At the DFT (r2SCAN) level, a (11$\bar{2}$0)-oriented TiV$_{2}$C$_{2}$ surface [R$\bar{3}$m] (10.3 Å slab) shows a work function of 3.5 eV.

According to DFT (r2SCAN), a (11$\bar{2}$0)-oriented HfTaNb surface [P3m1] (4.7 Å slab) has a theoretical band gap of 0.0 eV.

At the PET-MAD-S 1.6 (machine-learned potential) level, a (11$\bar{2}$0)-oriented Sn$_{3}$P$_{4}$ surface [R$\bar{3}$m] (4.1 Å slab) shows a specific surface energy of 0.4 J/m^2.

At the PET-OMat-S (machine-learned potential) level, the (100) surface of In3GaP4 [I-42m] (8.7 Å film) shows a specific surface energy of 0.9 J/m^2.

At the DFT (r2SCAN) level, a substitutional nitrogen impurity at the selenium site (site 5 of 5) in ZrSSe [P3m1] (1 out of 15) (remark: doubtful: it includes the strain energy of another functional's geometry) shows a substitution energy E$_{sub}$ of 1.1 eV.

At the SevenNet-l3i5 (machine-learned potential) level, Ti2TaCo3 [P4/mmm] shows an isotropic shear modulus μ (Hill approximation) of 17.65 GPa, an E$_{VRH}$ of 51.14 GPa, an elastic stiffness constant C$_{11}$ of 181.4 GPa, an elastic stiffness constant C$_{12}$ of 161.3 GPa, an elastic stiffness constant C$_{13}$ of 156.3 GPa and an elastic stiffness constant C$_{33}$ of 187.4 GPa.

According to DFT (r2SCAN), Mn3Si [Fm-3m] (remark: doubtful: the cells may be in different spin or electronic states, so their differences needn't come from the stated change) has a unit-cell parameter a of 5.570 angstrom, a calculated density of 7.414 g/cm³, a nearest-neighbor distance averaged over all atoms of 2.412 angstrom and an average distance from Si to its 8 nearest neighbors of 2.412 angstrom. In the lab, it shows a = 5.722 Å (DO3) and a density of 6.6 g/cm³ (cubic).

At the EV93 level, a (101)-oriented Nb$_{5}$IrRh$_{4}$ surface [P4/mmm] (11.2 Å slab) shows a density of states within about 0.2 eV of the Fermi energy of 0.862 states/eV per atom.

At the PET-OMat-S (machine-learned potential) level, a (100)-oriented B19 TiAu martensite surface (18.4 Å slab) shows a specific surface energy of 1.4 J/m^2.

At the hybrid DFT (HSE06) level, a substitutional niobium impurity at the tungsten site (site 3 of 4) in W$_{2}$TiMoSi$_{4}$ [Pmm2] (1 out of 8) shows a density of states within about 0.4 eV of the Fermi energy of 0.329 states/eV per atom.

According to r2SCAN+SOC, WH [P$\bar{3}$m1] has a density of states within about 0.4 eV of the Fermi energy of 0.338 states/eV per atom.

At the DFT-PBEsol level, Te substituting for P in In4NP2As [Pmm2] (1 in 8) shows a density of states within about 0.4 eV of the Fermi energy of 0.112 states/eV per atom.

According to hybrid DFT (HSE06), a neutral bismuth vacancy (next to 3 Ca and 4 Zn) in Ca$_{2}$Zn$_{2}$Bi$_{3}$ [P$\bar{1}$] (calculated in a cell of 28 atoms) has a density of states within about 0.4 eV of the Fermi energy of 0.209 states/eV per atom.

According to hybrid DFT (HSE06), a substitutional niobium impurity at the tantalum site in D022 TaAl$_{3}$ [I4/mmm] (1 out of 9) has a density of states within about 0.4 eV of the Fermi energy of 0.119 states/eV per atom.

At the DFT (r2SCAN) level, AgMnSe2 [P-3m1] shows a unit-cell parameter a of 3.818 angstrom, a lattice parameter c of 6.432 angstrom, a calculated density of 6.558 g/cm³, a nearest-neighbor distance averaged over all atoms of 2.682 angstrom and a minimum interatomic distance of 2.631 angstrom.

According to SOGGA, Mg$_{2}$La$_{8}$In [C2/m] has a density of states within about 0.4 eV of the Fermi energy of 1.196 states/eV per atom.

According to DFT (r2SCAN), Ni substituting for Ru in B2 TiRu [Pm-3m] (1 in 16) has a unit-cell parameter a of 3.062 angstrom, an average distance from the impurity site to the 8 nearest atoms of 2.648 angstrom and a lattice volume change on a per-atom basis of -0.474 %.

At the LDA+U level, a neutral missing hydrogen atom (site 2 of 3) in MnC6N6H8O2 [C2/m] (46 atoms per supercell) shows a total magnetic moment per cell of 9 μB and a maximum local spin moment of 4.577 μB.

At the DFT (r2SCAN) level, a substitutional selenium impurity at the oxygen site (3-fold site) in NaRuBi$_{2}$O$_{6}$ [R3] (1 out of 18) shows a unit-cell parameter a of 5.710 angstrom, a lattice parameter c of 15.41 angstrom, an average distance from the dopant site to its nearest neighbor of 2.461 angstrom and a lattice volume change on a per-atom basis of 6.962 %.

According to DFT-PBEsol, Sr$_{3}$Ni$_{4}$Sb$_{4}$ [I$\bar{4}$2m] has a density of states within about 0.4 eV of the Fermi energy of 0.667 states/eV per atom.

According to DFT-PBEsol, Mg3Pb12Te2S10Se3 [Cm] (middle pair) has a defect–defect interaction energy (negative if attractive) of -0.025 eV.

According to HISS, the (0001) surface of Sc2Te3 [R-3c] (9.9 Å film) has an ionization energy of 6.2 eV.

At the DFT-PBEsol level, a (010)-oriented NiAgSe$_{3}$ surface [C2/m] (11.6 Å slab) shows a work function of 5.2 eV.

According to DFT-PBEsol, the (110) surface of RuCuAl3 [I4mm] (4.4 Å film) (remark: doubtful) has a density of states within about 0.2 eV of the Fermi energy of 0.500 states/eV per atom.